Computed values

1. monoclinic HfO2(-111) hydroxylated to 2.3 bridged and 2.3 terminal OH groups/nm², Ru atom (in C7H9Ru; bonded to 5 C, and to 3 O and Hf of the surface) of the adsorbed product of the step O-H* + Ru(EtCp)(dmpd) → O-Ru(EtCp)* + Hdmpd (dmpd = 2,4-dimethylpentadienyl), surface coverage 0.76 nm⁻²: r²SCAN ΔSCF on r²SCAN+rVV10 geometries (remark: its lab check passed, but had no case like this; its calibration, in a metal, may not carry over; the product may have lower forms; less sure for a transition metal in a compound) EB(Ru 3d5/2) (adsorbate-free surface E_vac = 0, calibrated to one experimental line) 285.83 eV